Sr2Pd3 intermetallic (space group Immm, #71) by r²SCAN => D(E_F) 0.32 per eV per atom